formula	symmetry	system	method	remark	density of states within about 0.2 eV of the Fermi level [states/eV per atom]
Hf2P3I3	Pm, no. 6	-	PBE+D3(BJ)	-	0.175
GeSb2Te4	R-3m, no. 166	-	DFT-r2SCAN	doubtful	0.306
WMoReS6	Cm, no. 8	two-dimensional (2D) nanosheet, 1 ML	optB88-vdW	-	0.477
PdAu	P4/nmm, no. 129	-	revPBE	doubtful	0.814